Computed values

Q: What does hybrid DFT (HSE06) give for C on N's site next to Zn on Al's site in wurtzite AlN (P63mc) (charge -1, spin 1/2, about C3v symmetry, nucleus: N with 4 Al at 1.88 to 1.92 Å, 2.97 Å from the atom with the most spin, mean of 3 alike)?
A: The ¹⁴N HFC principal value A<sub>ii</sub> (lowest in magnitude) is 4.09 MHz, the intermediate-magnitude principal value of the ¹⁴N hyperfine tensor is 4.15 MHz, the largest-magnitude principal value of the ¹⁴N hyperfine tensor is 9.77 MHz and the core-polarization contribution to the ¹⁴N isotropic hyperfine coupling constant is -1.70 MHz.